Simulation summary

[r²SCAN] HfTiIr(101) surface (space group #107): surface energy = 2.34 J/m²
[r²SCAN] CuZn₂AlSe₄(110) surface (space group #121): surface energy = 0.47 J/m²
[r²SCAN] strontium vanadate fluorapatite (Sr₅V₃O₁₂F), (0001) surface: surface energy = 0.62 J/m²
[HSE] LiBC₄N₄ (space group #215): theoretical least direct gap = 8.19 eV, density = 1.21 g/cm³, energy above competing phases = 448 meV/atom; vs experimental value: density = 1.228 g/cm³ (cubic, calculated from X-ray cell)
[Meep, on r2SCAN] SmPdIn (space group #189): wire-grid extinction ratio at 248 nm = 22.5 dB, wire-grid transmittance at 248 nm = 46 %
[r2SCAN+rVV10] Cu₂CdSnTe₃S (space group #8): lattice thermal conductivity along a at 300 K by the Boltzmann equation in r2SCAN = 4.39 W/(m K), lattice thermal conductivity along b at 300 K by the Boltzmann equation in r2SCAN = 4.08 W/(m K), lattice thermal conductivity along c at 300 K by the Boltzmann equation in r2SCAN = 3.64 W/(m K), free path beyond which half of the heat is carried at 300 K by the Boltzmann equation in r2SCAN = 91.6 nm, mean lattice thermal conductivity with one isotope of each element at 300 K by the Boltzmann equation in r2SCAN = 3.96 W/(m K), share of the heat-carrying phonons' scattering that is by four-phonon collisions in r2SCAN with dispersion forces at 300 K = 16.9 %
[r²SCAN] Sc₃Cu₄Ge₄(011) surface (space group #71): work function = 4.17 eV
[r²SCAN] BaMg₂UN₄ (space group #42): density = 6.50 g/cm³, energy above competing phases = 279 meV/atom, cohesive energy = 4.72 eV/atom
[r²SCAN] Li₅CuAl₂ (space group #160): volume = 15.1 Å³ per atom
[r²SCAN] Nb5Ge3C (space group P63/mcm), (11-22) surface: work function = 4.25 eV
[r²SCAN] Cd₂HfO₄ (space group #12): magnetic moment = 0.00 μB per atom
[HSE] Ba11(CN2)2N6 (space group Pnn2): theoretical least direct gap = 1.60 eV
[Boltzmann equation in r2SCAN] CuCdGaS₃ (space group #8): share of the lattice thermal conductivity that is tunnelling between modes at 300 K by the Boltzmann equation in r2SCAN = 1.54 %, ratio of the best direction's lattice thermal conductivity to the worst's at 300 K by the Boltzmann equation in r2SCAN = 1.35, lattice thermal conductivity in its worst direction at 300 K by the Boltzmann equation in r2SCAN = 5.36 W/(m K), mean width of the phonons, as a share of their frequency, at 300 K by the Boltzmann equation in r2SCAN = 2.40 %, mean lattice thermal conductivity at 300 K by the Boltzmann equation in r2SCAN = 6.22 W/(m K)
[r2SCAN+U] Na₄Cu₃FeO₈(022̄1) surface (space group #166) (remark: may be polar): surface energy = 0.92 J/m²
[HSE] Zn2TeSe (space group R3m): magnetic moment = 0.00 μB per atom
[r²SCAN] Ge2ON2 (space group Cmc21): density = 4.55 g/cm³, energy above competing phases = 4 meV/atom, cohesive energy = 4.69 eV/atom
[r²SCAN] MgScAlO₄ (space group #160): lattice thermal conductivity in its best direction at 300 K by the Boltzmann equation in r2SCAN = 25.94 W/(m K)
[a photodiode's simulation (drift-diffusion, with HSE06's gap and carriers and r2SCAN's spectrum)] chalcopyrite MgSiAs₂ (remark: for evenly absorbed light, since the calculation absorbs none): photodiode bandwidth = 53.52 GHz, saturation current density = 21096.7 A/cm²
[Boltzmann equation in r2SCAN] Ca₃Al₂O₆ (space group #139): share of the lattice thermal conductivity that is tunnelling between modes at 600 K by the Boltzmann equation in r2SCAN = 26.00 %, ratio of the best direction's lattice thermal conductivity to the worst's at 600 K by the Boltzmann equation in r2SCAN = 1.81, lattice thermal conductivity in its worst direction at 600 K by the Boltzmann equation in r2SCAN = 2.67 W/(m K), mean width of the phonons, as a share of their frequency, at 600 K by the Boltzmann equation in r2SCAN = 6.40 %, mean lattice thermal conductivity in r2SCAN at 600 K = 4.1 W/(m K)
[AMSET without the carriers' screening of phonons (r2SCAN's bands fitted to HSE06's, with spin-orbit coupling)] CuGaSeS (space group #24): mobility of holes at 600 K by AMSET = 23 cm²/(V s), peak power factor with holes at 600 K by AMSET = 24.9 μW/(cm K²), Seebeck coefficient with 10¹⁹ holes per cm³ at 600 K by AMSET = 446 μV/K, peak figure of merit with holes at 600 K for an assumed lattice = 0.76, mobility of holes at 600 K by AMSET along the second-best axis = 23 cm²/(V s), rate at which polar phonons scatter holes in the pure crystal at 600 K = 90.8 per ps
[r2SCAN0] KCaBO₃ (space group #15): electronic permittivity = 2.58, lowest optical vibration at Γ = 84 cm⁻¹, highest vibration at Γ, with the longitudinal shift = 1376 cm⁻¹
[r²SCAN] ScMn₂Al₅ (space group #139): ratio of the second-greatest to the greatest of the three principal plasma energies = 1, share of sunlight that a flat surface absorbs = 40 %, transmittance of daylight through a film 10 nm thick = 24 %, plasmonic quality −ε1/ε2 at 300 nm = 0.26, reflectance at 300 nm = 52 %, contrast of the reflectance between polarisations at 300 nm = 5 points
[r²SCAN] Sr3ZnIn (space group Cmcm): shear modulus = 15 GPa, Young's modulus = 37 GPa
[r²SCAN] CrB4 (space group Pnnm): mean ε2 of the transitions between bands from 800 to 2500 nm = 19.9, mean absorption of a small sphere in water from 700 to 1350 nm = 4.0 μm² per μm³, mean absorption of a small sphere in water from 400 to 700 nm = 8.6 μm² per μm³